Calculated properties

Task: estimate the r2SCAN result for substitutional Na on the Mo site in hexagonal molybdenum phosphide (space group P-6m2) (remark: not checked against measurements).
Answer: solution energy (against bulk Na and bulk Mo) 2.46 eV